crystal  case  functional  remark  result
one N atom on free-standing monolayer h-BN with a single B vacancy whose 3 rim atoms are replaced by O  where it lands  HSE06-D3(BJ) on r2SCAN+rVV10 geometries  -  total spin magnetic moment 3 μB; calculated occupied–unoccupied gap at the Brillouin-zone centre (71-atom periodic sheet) 4.23 eV
interstitial C defect in the near-interface region of a SiO2/4H-SiC(1-100) stack  0.9 Å into the 4H-SiC from interface 1, bonded to 3 C at charge +2, bonded to 3 C + 1 Si at charge -2  hybrid DFT (HSE06)  one site in one model  total spin moment in charge state +2 0.00 μB; length of the shortest bond formed by the C atom, with C, in the +2 charge state 1.466 Å; IAO partial charge on C (charge state +2) 0.18 e
O-site N with added F close to the a-SiO2/a-InGaZnO4 interface  depth in a-InGaZnO4 = 1.3 Å, relative to interface 1  hybrid DFT (HSE06)  one site in one model; its depth differs with its charge  total spin moment in charge state +4 0.00 μB
Si dangling bond (backed by three O) with added F near the interface of SiO2 on Si(001) under 1.5% biaxial tension  depth in a-SiO2 = 3.6 Å, relative to interface 2  hybrid DFT (HSE06)  one site in one model  total spin moment in charge state 0 0.00 μB; shortest bond length of the F atom, to Si, charge state 0 1.576 Å; IAO partial charge on F (charge state 0) -0.55 e
interstitial O near the interface of orthorhombic Hf0.5Zr0.5O2(100) on amorphous Al2O3  0.6 Å into the orthorhombic Hf0.5Zr0.5O2 from interface 1, bonded to 1 Al + 1 Hf + 1 O + 1 Zr at charge +2, bonded to 1 Al + 1 Hf + 1 Zr at charge -2  hybrid DFT (HSE06)  one site in one model; the defect moves or rebonds away from this site  total spin moment in charge state +2 0.00 μB; length of the shortest bond formed by the O atom, with O, in the +2 charge state 1.446 Å; IAO partial charge on O (charge state +2) -0.39 e
an adatom of Sc on free-standing monolayer 2H-MoSe2  -  hybrid DFT (HSE06)  the same atoms are lower as another defect; the spin is unsure; such sites, shapes and spins missed their lab check  spin magnetic moment per supercell, charge state -1 0.0 μB
substitutional Ga on an Hf site near the amorphous HfO2/amorphous In3GaZn2O8 interface  distance to interface 2 = 0.7 Å, in a-HfO2, O coordination number 8  hybrid DFT (HSE06)  one site in one model  total spin moment in charge state 0 1 μB; shortest bond length of the Ga atom, to O, charge state 0 1.895 Å; IAO partial charge on Ga (charge state 0) 1.03 e; Hirshfeld spin on the main spin-bearing atom, O, q = 0 0.71 μB
interstitial C near the interface of amorphous Al2O3 on amorphous InGaZn4O7  0.1 Å into the amorphous Al2O3 from interface 2, bonded to 2 O + 1 Zn at charge +3, bonded to 1 Ga + 1 O + 1 Zn at charge 0  hybrid DFT (HSE06)  one site in one model; the defect moves or rebonds away from this site  total spin moment in charge state +3 1 μB; shortest bond length of the C atom, to O, charge state +3 1.226 Å; IAO partial charge on C (charge state +3) 0.42 e; Hirshfeld spin on the main spin-bearing atom, C, q = +3 0.43 μB
one HF molecule on free-standing monolayer 1H-MoS2 with two S vacancies, one in each face at the closest possible separation  fragments chemisorbed after dissociation  HSE06-D3(BJ) on r2SCAN+rVV10 geometries  one such state, which may not be the lowest  total spin magnetic moment 2 μB; size of the largest atomic magnetic moment antiparallel to the main moment, integrated over its PAW sphere 0.11 μB; largest local magnetic moment (magnitude, within the PAW sphere) 0.66 μB; calculated occupied–unoccupied gap at the Brillouin-zone centre (79-atom periodic sheet) 1.53 eV
Si vacancy near the interface of nitrided SiO2 on Si0.75Ge0.25(110) strained to Si  2.7 Å deep in Si0.75Ge0.25 from interface 1, site coordinated by 2 Ge and 2 Si  hybrid DFT (HSE06)  one site in one model  total spin moment in charge state -1 1 μB; smallest Si-Ge spacing across the vacancy for defect charge -1 2.66 Å; Hirshfeld spin on the main spin-bearing atom, Si, q = -1 0.26 μB
an O vacancy with added F near the interface of amorphous HfO2 on amorphous SiO2  0.8 Å into the amorphous SiO2 from interface 1  hybrid DFT (HSE06)  one site in one model  total spin moment in charge state +1 0.00 μB; shortest bond length of the F atom, to Si, charge state +1 1.619 Å; IAO partial charge on F (charge state +1) -0.50 e
V_N–O complex near the Si(001)/Si2N2O interface  0.2 Å deep in Si, measured from interface 1  hybrid DFT (HSE06)  one site in one model  total spin moment in charge state 0 1 μB; shortest bond length of the O atom, to Si, charge state 0 1.636 Å; IAO partial charge on O (charge state 0) -0.90 e; Hirshfeld spin on the main spin-bearing atom, Si, q = 0 0.40 μB